First-principles data

compound & space group & case & theory & remark & result & measured \\
\hline
Pd3Ge4 & R-3m & - & DFT (r2SCAN) & - & density of states within about 0.4 eV of the Fermi energy 0.365 states/eV per atom & - \\
Hf3Pd4Bi2Sb2 & Fmm2 & point defect V_{Sb} (q = 0), 33-atom supercell, elemental reference states & hybrid DFT (HSE06) & doubtful: it includes the strain energy of another functional's geometry & E_f 4.50 eV & - \\
CaRuRhC2 & I-4m2 & (100) surface, 7.4 Å film & hybrid DFT (HSE06) & - & theoretical band gap 0.00 eV & - \\
Nb3B2 & P4/mbm & - & AM05 & - & density of states within about 0.4 eV of the Fermi energy 0.317 states/eV per atom & - \\
SrMgHfPt2 & I-4m2 & (100) surface, t_film = 8.7 Å & DFT-PBEsol & - & surface energy σ 1.25 J/m² & - \\
YFe4Sn6 & - & (001)-oriented film, thickness t ≈ 9 Å (ordered-cell indices), Ge substitution at the outermost Sn sites & AM05 & - & WF 4.63 eV & - \\
TiMnTe8 & P422 & - & DFT-PBEsol & - & mixing enthalpy with respect to P4/mcc TiTe4 and P4/mcc MnTe4 10.25 meV atom⁻¹; ν_VRH 0.330 & - \\
Ta2Se9 & P-1 & point defect V_{Se} (q = 0) (site 4 of 9), 44-atom supercell, Ta-rich conditions & r²SCAN+D3(BJ) & doubtful: the cell, or its vacuum, may be too small for this result & E_f 0.06 eV & - \\
TlAsP2Se6 & P21 & - & MACE-MPA-0 (machine-learned potential) & - & ΔE_f -0.18 eV/atom & - \\
BaPtSi3 & I4mm & (100) surface, 4.4 Å film & DFT-PBEsol & - & theoretical band gap 0.00 eV & bulk BaPtSi3 (BaNiSn3 type, I4mm): band gap 0 eV (a metal, no gap) \\
SrAg2Al3 & P6/mmm & - & DFT (LDA) & - & density of states within about 0.4 eV of the Fermi energy 0.291 states/eV per atom & - \\
Co2AsTe2 & P63/mmc & 2D slab, thickness of 3 layers & HSE06+D3(BJ) & - & theoretical band gap 0.00 eV & - \\
SrPt2In3 & Cmcm & (110) surface, 6.7 Å film & r²SCAN+SOC & - & WF 2.31 eV & - \\
LaAgPb & P63mc & (11-20) surface, 7.3 Å film & DFT-PBEsol & - & density of states within about 0.2 eV of the Fermi energy 0.816 states/eV per atom & - \\
Zr4Se2TeS5 & Cm & - & rVV10 & - & ΔE_f -1.49 eV/atom & - \\
FeCo2 & P-3m1 & (10-10) surface, 10.2 Å film & DFT-PBEsol & - & surface energy σ 2.80 J/m² & - \\